Experiment gives CdHgC4N4S4 (I-4) a density of 3.25 g/cm³ (calculated from X-ray cell) and a = 11.487 Å (tetragonal). Calculations on CdHgC4N4S4 (#82) with DFT (r2SCAN) yield a volumetric mass density of 3.160 g/cm^3, an average distance from each atom to its closest neighbor of 1.476 Å, a cell length a of 11.63 Å and a mean nearest-neighbour distance of S of 1.636 Å.